| Formula | Functional | Remark | Refractive index at 1550 nm |
|---|---|---|---|
| a-Ge5Si20Te45Se30 (at.%) | r²SCAN with HSE06's shift | a learned potential made the glass | 2.934 |
| amorphous As50Sb5Te45 | r²SCAN with HSE06's shift | a learned potential made the glass | 4.619 |
| a-Sb50Te30As20 | r²SCAN with HSE06's shift | a learned potential made the glass | 5.773 |
| a-Ge14Se36S50 (at.%) | r²SCAN with HSE06's shift | a learned potential made the glass | 2.263 |
| a-Ge25Sb20Te16Se39 (at.%) | r²SCAN with HSE06's shift | a learned potential made the glass | 3.763 |
| a-Ge28Sb14Te34Se24 (at.%) | r²SCAN with HSE06's shift | a learned potential made the glass | 4.017 |
| a-Ge7Sb31Se12S50 (at.%) | r²SCAN with HSE06's shift | a learned potential made the glass | 2.633 |
| a-Si20Sb28Te5Se47 (at.%) | r²SCAN with HSE06's shift | a learned potential made the glass | 3.007 |
| amorphous Ge17Se40Te23S20 | r²SCAN with HSE06's shift | a learned potential made the glass | 2.767 |
| a-Sb38Te62 (at.%) | r²SCAN with HSE06's shift | a learned potential made the glass | 5.216 |
| a-Ga20Ge30Sb12Te38 (at.%) | r²SCAN with HSE06's shift | a learned potential made the glass | 4.402 |
| amorphous As27Si8Te40Se25 | r²SCAN with HSE06's shift | a learned potential made the glass | 3.528 |